Crystal; System; Theory; Remark; Bond distance R(C–F) [angstrom]; C–F(surf) bond length [angstrom]; C–Si(surf) bond length [angstrom]; Vertical distance above the highest heavy atom of the adsorbate-free surface [angstrom]
F-covered α-cristobalite SiO2(101) (F coverage = 4.9 nm⁻²); "C atom (in CF2; bonded to 2 F, and to F and Si of the surface) of reacted CF2 (turned into CF3 (with F from the slab, on Si)), coverage 0.61 per nm²"; r2SCAN+rVV10; other products may be lower; 1.35; 1.36; 1.91; 0.3